DFT results

At the GGA-PBE level, BaSrHfSnO6 (I-4) (remark: doubtful) shows a c-axis length of 8.347 Å and an avg. NN distance at the Hf site (6 neighbors) of 2.083 Å.
According to SevenNet-l3i5 (machine-learned potential), Zr₂HfTiO₈ (P1) (+1% biaxial strain in the (100) plane) has a strain energy per atom of 2.329 meV per atom and an average in-plane stress (tensile positive) of 3.099 GPa.
At the GGA-PBE level, RhNiAl₂ (P4/mmm) (+2.4% uniaxial strain along [001]) shows a V/N of 12.9 Å³/atom.
At the SevenNet-l3i5 (machine-learned potential) level, Hf₂PdH₂ (I4/mmm) (-1.5% biaxial strain in the (001) plane) shows a V/N of 12.6 Å³/atom.